We ran HISS on a V_Ga–H complex near the a-HfO2/a-InGa3Zn2O8 interface (in the amorphous InGa3Zn2O8, 3.0 Å away from interface 1) (remark: one site in one model; the passivant doesn't stay bonded at the defect; the defect moves or rebonds away from this site; includes a wider rearrangement of the stack; an unsure charge correction; the same calculation in HSE06 missed its lab check) and found that its (+4/+3) charge transition level above the a-InGa3Zn2O8 VBM is 1.29 eV.
When a single oxygen vacancy flanked by 2 N that substitute for 2 O, near the interface of amorphous Al2O3 on amorphous InGa3Zn2O8 (in the amorphous InGa3Zn2O8, 0.3 Å away from interface 1) is calculated with HISS (remark: one site in one model; a metastable level in HSE06; the same calculation in HSE06 missed its lab check), the (+1/0) charge transition level above the a-InGa3Zn2O8 VBM is 2.57 eV.